Simulation summary

cubic AuSbSn (F-43m), substitutional Bi impurity at the Sb site, 1 out of 8 | r2SCAN+SOC | substitution energy E_sub: 0.01 eV
orthorhombic OSn (P212121) | HSE06 | formation energy per atom: -1.16 eV atom⁻¹ [observed: OSn (P4/nmm): formation enthalpy -286 kJ/mol (298 K)]
Ag2CdSiSSe3 (Cm) | PET-OMat-S (machine-learned potential) | lowest optical phonon frequency at Γ (imaginary shown as negative): 31.15 1/cm
orthorhombic Pd8PtSn2 (Immm), (001) surface plane, slab thickness = 11.8 Å | HSE06 | calculated bandgap: 0.00 eV
trigonal Te6Zr5 (P-3m1), substitutional Mo impurity at the Zr site (site 2 of 4), 1 out of 15 | HSE06 | density of electronic states g(E) within roughly 0.4 eV on either side of the Fermi level: 0.444 states/eV per atom
monoclinic NiPd3Rh (Cm) | r2SCAN | average distance d_avg from Rh to the 12 nearest atoms: 2.707 angstrom | average distance d_avg from Pd to the 12 nearest atoms: 2.715 angstrom
tetragonal Pt3Ru (P4/mmm), (110) surface plane, slab thickness = 5.8 Å | HSE06 (remark: doubtful) | density of electronic states g(E) within roughly 0.2 eV on either side of the Fermi level: 0.703 states/eV per atom
IrIn2BiO8 (Cmmm), neutral O vacancy (next to 1 Bi, 1 In and 1 Ir), 24-atom cell | r2SCANh (remark: not the ground state) | calculated electronic gap between occupied and empty levels: 1.010 eV | total magnetic moment per cell: 4 μB | largest single-site spin moment (m_max): 0.980 μB
Ti5In2N3 (R-3m), Ge substituting for In, 1 in 8 | r2SCAN | density of electronic states g(E) within roughly 0.4 eV on either side of the Fermi level: 0.505 states/eV per atom
monoclinic HfS8SnTiZr (P2/m) | r2SCAN+D3(BJ) | absorption edge at α = 10 μm⁻¹: 1.735 eV | spectral reflectance at 589 nm: 35.71 % | n at 589 nm: 3.687 | extinction coefficient κ (λ = 589 nm): 0.987 | n at 193 nm: 2.465 | extinction coefficient κ (λ = 193 nm): 1.992
Ti2Mo2Ru (I4/mmm), (110) surface, 8.7 Å film | r2SCAN | surface energy γ: 2.69 J/m^2
orthorhombic ordered Sc0.6In0.2Ga0.2N (Imm2), (010) surface plane, slab thickness = 6.8 Å | HSE06 | ionization potential: 4.50 eV
tetragonal Ru4Sc3V (P4/mmm), (110) surface plane, slab thickness = 6.6 Å | PBEsol | surface energy γ: 2.29 J/m^2
monoclinic Al2Te5 (C2/m), isolated sheet, layer number N = 1 | HSE06+D3 | mean nearest-neighbour distance: 2.653 angstrom | z_max − z_min of the atomic positions: 4.056 angstrom | cell length a: 4.138 angstrom | cell length b: 16.10 angstrom
Y4In2O (P21/m), C substituting for O, 1 in 4 | LDA | density of electronic states g(E) within roughly 0.4 eV on either side of the Fermi level: 0.750 states/eV per atom
Sr2CoOsO6 (I4/m), (100) surface, 11.0 Å film | PBEsol (remark: doubtful) | calculated bandgap: 0.00 eV